Relaxed structures from a DFT study of the gas-phase ligand exchange Ni(acac)2 + AlI3 → Ni(acac)I + Al(acac)I2; acac: acetylacetonate

They can include metastable forms and fragments. Learned potentials proposed many of the starting structures.

A free molecule (5 C, 7 H, 1 I, 1 Ni and 2 O atoms, triplet), relaxed in ωB97X-D3(BJ):
16
pbc="F F F"
Ni -1.17 1.683 -1.491
C -0.498 -2.402 -0.974
H 0.097 -2.977 -0.253
H -0.122 -2.585 -1.993
H -1.544 -2.745 -0.947
C -0.463 -0.921 -0.702
O -1.153 -0.208 -1.507
C 0.281 -0.423 0.382
H 0.828 -1.141 0.993
C 0.315 0.926 0.773
C 1.075 1.334 2.008
H 1.554 0.482 2.508
H 1.838 2.076 1.727
H 0.381 1.829 2.706
O -0.273 1.882 0.161
I -1.147 3.188 -3.392

A free molecule (5 C, 7 H, 1 I, 1 Ni and 2 O atoms, singlet), relaxed in ωB97X-D3(BJ):
16
pbc="F F F"
Ni 0.723 -0.864 -2.223
C 1.875 -0.732 1.758
H 1.429 -0.295 2.661
H 2.876 -0.304 1.596
H 2.003 -1.817 1.897
C 1.037 -0.491 0.532
O 1.51 -0.981 -0.55
C -0.168 0.222 0.62
H -0.477 0.595 1.596
C -0.997 0.481 -0.484
C -2.277 1.255 -0.309
H -2.246 2.145 -0.955
H -3.118 0.633 -0.65
H -2.441 1.559 0.733
O -0.761 0.106 -1.682
I 1.031 -1.512 -4.542

The products' complex (1 Al, 10 C, 14 H, 3 I, 1 Ni and 4 O atoms, triplet), relaxed in ωB97X-D3(BJ):
33
pbc="F F F"
Ni 0.441 0.024 -0.494
C -0.594 2.247 -3.974
H -1.59 2.493 -4.369
H -0.076 1.543 -4.637
H -0.012 3.183 -3.925
C -0.678 1.679 -2.582
O 0.044 0.698 -2.315
C -1.585 2.332 -1.662
H -2.115 3.205 -2.044
C -1.877 1.951 -0.383
C -2.865 2.683 0.471
H -2.342 3.115 1.338
H -3.369 3.483 -0.085
H -3.617 1.975 0.856
O -1.306 0.897 0.187
C 3.289 -3.127 -0.774
H 3.212 -4.163 -0.413
H 4.246 -2.715 -0.411
H 3.285 -3.098 -1.871
C 2.177 -2.27 -0.23
O 1.62 -1.48 -1.018
C 1.856 -2.427 1.173
H 2.468 -3.136 1.732
C 0.846 -1.816 1.86
C 0.579 -2.086 3.308
H -0.476 -2.376 3.442
H 1.228 -2.878 3.701
H 0.743 -1.161 3.883
O 0.027 -0.945 1.285
Al -1.344 0.105 1.807
I 2.068 1.748 0.414
I -0.887 1.573 3.721
I -3.397 -1.259 2.009

The reactants' complex (1 Al, 10 C, 14 H, 3 I, 1 Ni and 4 O atoms, triplet), relaxed in ωB97X-D3(BJ):
33
pbc="F F F"
Ni -0.211 0.439 0.218
C -4.336 1.267 0.496
H -5.031 1.329 1.344
H -4.393 2.195 -0.094
H -4.636 0.441 -0.167
C -2.906 1.049 0.928
O -2.059 0.985 -0.018
C -2.604 0.946 2.299
H -3.43 1.012 3.007
C -1.299 0.865 2.821
C -1.092 0.893 4.316
H -0.43 1.735 4.569
H -0.576 -0.03 4.62
H -2.034 0.987 4.872
O -0.235 0.778 2.13
C 0.943 0.032 -3.944
H 1.676 0.805 -4.229
H 1.256 -0.92 -4.394
H -0.049 0.323 -4.312
C 0.928 -0.06 -2.444
O 0.036 0.518 -1.814
C 2.013 -0.815 -1.786
H 2.811 -1.089 -2.49
C 2.548 -0.232 -0.54
C 4.032 -0.294 -0.313
H 4.256 -0.138 0.75
H 4.444 -1.252 -0.656
H 4.499 0.513 -0.903
O 1.833 0.325 0.301
Al 1.254 -2.685 -1.307
I -0.624 -2.199 0.322
I 0.372 -3.724 -3.375
I 3.045 -3.997 -0.209
